The etch step (*Ge)2(*GeH)GeF + HF(g) → (*Ge)2GeF2 + *GeH2 (HF breaking the Ge-Ge dimer bond) on Ge(100)-(2×1), with one H on each dimer atom (1.28 nm² cell) was studied in rev-vdW-DF2//r²SCAN+rVV10 (remark: r2SCAN+rVV10 missed its lab check on barriers), where its activation energy from the adsorbed state equals 1.27 eV, its relative TS energy (separated reactants = 0) equals 0.83 eV and its reverse barrier equals 1.36 eV.

Within rev-vdW-DF2//r²SCAN+rVV10, the reaction O-H* + Si(nPr)(OMe)3 → O-Si(nPr)(OMe)2* + MeOH (Si(nPr)(OMe)3 = trimethoxy(propyl)silane) on Cu2O(100) with 5.6 bridging OH/nm² (model of native copper oxide) (1.43 nm² cell) (remark: r2SCAN+rVV10 missed its lab check on barriers) is found to have an activation barrier from the adsorbed state of 1.05 eV and an ETS − E(separated reactants) of 0.13 eV.

The reaction Hthd → C11H19O2* + H* (by C-H scission; Hthd = 2,2,6,6-tetramethyl-3,5-heptanedione (enol)) on bare (0001) face of ruthenium (1.57 nm² cell) was studied in rev-vdW-DF2//r²SCAN+rVV10 (remark: r2SCAN+rVV10 missed its lab check on barriers), where its activation barrier from the adsorbed state equals 0.46 eV and its ETS − E(separated reactants) equals -1.43 eV.

Within optB88-vdW//r²SCAN+rVV10, the reaction InCp → C5H4In* + H* (by C-H scission; InCp = (cyclopentadienyl)indium) on bare Mo(110) (1.12 nm² cell) (remark: r2SCAN+rVV10 missed its lab check on barriers; a higher saddle may lie on the way; the adsorbed molecule has a nearly broken bond) is found to have an activation barrier from the adsorbed state of 0.42 eV.

Within r²SCAN+rVV10, the etch step (*N)2(*NH)SiF + HCl(g) → (*N)2SiClF···*NH2 (HCl adding across the Si-N back bond (to *NH)) on (0001) surface of β-Si3N4 terminated by F (6.0 nm⁻²) and NH (6.0 nm⁻²) (1.50 nm² cell) (remark: this method missed its lab check on barriers) is found to have an activation energy from the adsorbed state of 1.27 eV, a relative TS energy (separated reactants = 0) of 1.00 eV, a reverse barrier of 0.25 eV and an overall barrier height (largest energy of any state relative to any preceding state) of 1.27 eV.

Within HSE06-D3(BJ)//r²SCAN+rVV10, the reaction SiH3Cl(g) → SiH2Cl* + H* (dissociative adsorption) at the two atoms of one dimer (bare Si and bare Si) on unpassivated, adsorbate-free Si(001) surface, 2×1 (2.36 nm² cell) (remark: r2SCAN+rVV10 missed its lab check on barriers) is found to have an activation energy from the adsorbed state of 0.14 eV, a saddle-point energy relative to the separated reactants of -0.46 eV and a reverse barrier of 1.99 eV.

Within rev-vdW-DF2//r²SCAN+rVV10, the reaction HfCp(NMe2)3 → Hf(C5H5)(NMe2)2* + NMe2* (HfCp(NMe2)3 = (cyclopentadienyl)tris(dimethylamido)hafnium) on amorphous Ta2O5 with 4.7 OH/nm² (1.27 nm² cell) (remark: r2SCAN+rVV10 missed its lab check on barriers; one patch of a glass that a learned potential made; the slab has a lower form) is found to have an activation barrier from the adsorbed state of 0.27 eV and an ETS − E(separated reactants) of -1.42 eV.

Within RPBE//r²SCAN+rVV10, the reaction Hf(NEtMe)4 → Hf(NEtMe)3* + NEtMe* (dissociative adsorption) on adsorbate-free monoclinic HfO2(-111) (1.31 nm² cell) (remark: r2SCAN+rVV10 missed its lab check on barriers; a higher saddle may lie on the way; a lower path may exist; a more strongly bound state lies off this path; crowded by its periodic images; the saddle covers only a later part of the step) is found to have an activation energy from the adsorbed state of 0.69 eV and an energetic span δE, max(Ej − Ei) with state j after state i of 1.38 eV.

The reaction HfCp(NMe2)3 → Hf(NMe2)3* + C5H5* (HfCp(NMe2)3 = (cyclopentadienyl)tris(dimethylamido)hafnium) on bare (001) face of TiSi2 in the C54 structure (Strukturbericht notation) (1.57 nm² cell) was studied in rev-vdW-DF2//r²SCAN+rVV10 (remark: r2SCAN+rVV10 missed its lab check on barriers; a higher saddle may lie on the way; the adsorbed molecule has a nearly broken bond; the slab has a lower form), where its activation barrier from the adsorbed state equals 0.47 eV.

Within ωB97M-V//r²SCAN+rVV10, the reaction O-H* + MoOF4 → O-MoOF3* + HF on hydroxylated m-ZrO2(-111) with 4.5 bridging OH/nm² (1.33 nm² cell) (remark: r2SCAN+rVV10 missed its lab check on barriers; a lower path may exist; includes a rearrangement of the surface) is found to have an activation barrier from the adsorbed state of 0.93 eV.

The reaction [C5H4N]* + Ru(tmm)(CO)3 → [C5H4N]Ru(tmm)(CO)2* + CO (Ru(tmm)(CO)3 = tricarbonyl(trimethylenemethane)ruthenium) at a full inhibitor layer of pyridine (bound by pyridine → C5H4N* + ½ H2; 4.5 per nm²) on bare TiN(100) slab (1.78 nm² cell) was studied in r²SCAN+rVV10 (remark: not checked against measurements; from a constrained structure, not a true saddle; its electronic state is in doubt), where its activation barrier from the adsorbed state equals 6.72 eV.

The etch step *NbOF2 + *F → NbOF3(g) (the Nb is an adatom, and takes F from the terrace) on Nb(110) with its terrace covered by 3.3 F per nm² (1.23 nm² cell) was studied in r²SCAN+rVV10 (remark: not checked against measurements; its electronic state is in doubt), where its energy barrier equals 0.66 eV, its transition-state energy relative to the adsorbed products equals 0.21 eV and its overall activation barrier including product desorption (maximum energy increase from any state to a subsequent one) equals 3.91 eV.

The etch step (*O)SiF3 + HF(g) + H2O(g) → *OH + H2O(g) + SiF4(g) (HF breaking the last Si-O back bond, with H2O as the proton's relay; once the site has reacted with 1 HF) on amorphous SiO2 with an OH coverage of 4.1 nm⁻² (at a site where one Si atom starts bonded to F at 1.56, F at 1.57, F at 1.57, O at 1.59 Å, 1.45 nm² cell) was studied in RPBE//r²SCAN+rVV10 (remark: r2SCAN+rVV10 missed its lab check on barriers; a barrierless path may exist; one patch of a glass that a learned potential made; one site of one small amorphous model; the surface is metastable, as it has a lower form), where its activation energy from the adsorbed state equals 0.88 eV, its transition-state energy vs. reactants at infinite separation equals 0.11 eV, its reverse barrier from an intermediate equals 0.31 eV and its overall activation barrier including product desorption (maximum energy increase from any state to a subsequent one) equals 0.88 eV.

The reaction Si-H* + Hf(NEtMe)4 → Si-Hf(NEtMe)3* + HNEtMe (ligand exchange on a hydrogen-ended surface) on Si0.5Ge0.5(100)-(2×1), with one H on each dimer atom (1.22 nm² cell) was studied in RPBE//r²SCAN+rVV10 (remark: not checked against measurements; a lower path may exist; one random arrangement of the alloy), where its activation energy from the adsorbed state equals 0.72 eV, its saddle-point energy relative to the separated reactants equals 1.31 eV, its energy barrier of the reverse surface reaction, from adsorbed products equals -0.37 eV and its effective energy barrier including the desorption step (largest climb from any state to any later state) equals 1.68 eV.

Within r²SCAN+rVV10, the etch step *AlCl2 + *Cl → AlCl3(g) (the Al is an adatom, and takes Cl from the terrace) on NiAl(110) with 4.3 Cl per nm² on the terrace (0.92 nm² cell) (remark: not checked against measurements) is found to have an energy barrier of 0.36 eV, a transition-state energy relative to the adsorbed products of 0.37 eV and an overall activation barrier including product desorption (maximum energy increase from any state to a subsequent one) of 2.01 eV.

Within HSE06-D3(BJ)//r²SCAN+rVV10, the reaction O-H* + HfCl4 → O-HfCl3* + HCl on amorphous TiO2 with 4.1 OH/nm² (1.46 nm² cell) (remark: r2SCAN+rVV10 missed its lab check on barriers; one patch of a glass that a learned potential made) is found to have an activation barrier from the adsorbed state of 0.67 eV and an ETS − E(separated reactants) of -1.67 eV.

Within optB88-vdW//r²SCAN+rVV10, the reaction Mo(MeCp)(CO)2(NO) → Mo(MeCp)(CO)(NO)* + CO* (Mo(MeCp)(CO)2(NO) = dicarbonyl(methylcyclopentadienyl)(nitrosyl)molybdenum) on bare (0001) face of cobalt (0.84 nm² cell) (remark: r2SCAN+rVV10 missed its lab check on barriers; a higher saddle may lie on the way) is found to have an activation barrier from the adsorbed state of 0.34 eV and an ETS − E(separated reactants) of -2.63 eV.

Within optB88-vdW//r²SCAN+rVV10, the reaction O-H* + RuO4 → O* and (RuO4·H)* on amorphous MoO3 slab with a surface OH density of 4.1 per nm², modeling the native oxide on molybdenum (1.46 nm² cell) (remark: r2SCAN+rVV10 missed its lab check on barriers; a lower path may exist; one patch of a glass that a learned potential made) is found to have an activation barrier from the adsorbed state of 1.13 eV and an ETS − E(separated reactants) of 0.58 eV.

Within RPBE//r²SCAN+rVV10, the reaction C4H7O* → C3H7* + CO* at a full inhibitor layer of butanoic acid (bound by nPrCOOH → C4H7O* + O* + ½ H2; 4.0 per nm²) on bare (110) face of tungsten (1.48 nm² cell) (remark: r2SCAN+rVV10 missed its lab check on layers' densities and losses) is found to have a reaction barrier of 1.95 eV.

Within ωB97M-V//r²SCAN+rVV10, the reaction APTES → C9H22NO3Si* + H* (by N-H scission; APTES = (3-aminopropyl)triethoxysilane) on amorphous Al2O3 with 7.2 OH/nm² (1.11 nm² cell) (remark: r2SCAN+rVV10 missed its lab check on barriers; crowded by its periodic images; one patch of a glass that a learned potential made; the slab has a lower form) is found to have an activation barrier from the adsorbed state of 1.61 eV and an ETS − E(separated reactants) of -0.80 eV.

The etch step *GaCl2 + *N + HF(g) + H2O(g) → *GaCl2-F + *N-H + H2O(g) (HF splitting its H-F bond over GaCl2 and N, with H2O as the proton's relay) on GaN(0001), with three Cl for every four top Ga atoms (1.05 nm² cell) was studied in RPBE//r²SCAN+rVV10 (remark: not checked against measurements; a higher saddle may lie on the way; other bonds change too; the polar slab has an unscreened field; the saddle covers only a later part of the step), where its activation energy from the adsorbed state equals 2.52 eV and its transition-state energy vs. reactants at infinite separation equals 2.43 eV.

Within HSE06-D3(BJ)//r²SCAN+rVV10, the reaction Mo(CO)6 → Mo(CO)5* + CO on amorphous WO3 with 4.1 × 10¹⁴ OH/cm² (model of W native oxide) (1.46 nm² cell) (remark: r2SCAN+rVV10 missed its lab check on barriers; an approximate top, which may be no true saddle; one patch of a glass that a learned potential made) is found to have an activation barrier from the adsorbed state of 1.46 eV and an ETS − E(separated reactants) of 0.67 eV.

The reaction NH2* + H* → NH* + H2(g) (elimination from an adsorbed fragment; the group's H leaves with the other site's H) at two neighbouring top atoms (Al-NH2 and Al-H) on H-terminated AlN(0001) apart from the reaction site (H on three top atoms in four, 1.00 nm² cell) was studied in RPBE//r²SCAN+rVV10 (remark: not checked against measurements; the surface rearranged as it relaxed), where its activation energy Ea equals 1.35 eV and its energy barrier of the reverse surface reaction, from adsorbed products equals 0.83 eV.

Within RPBE//r²SCAN+rVV10, the etch step *RhBr2 + *Br → RhBr3(g) (the Rh is an adatom, and takes Br from the terrace) on Rh(111) with 1.0 Br per nm² on its terrace (0.99 nm² cell) (remark: not checked against measurements; a higher saddle may lie on the way; its electronic state is in doubt; r2SCAN+rVV10's magnetism here may be an artefact) is found to have an energy barrier of 0.30 eV.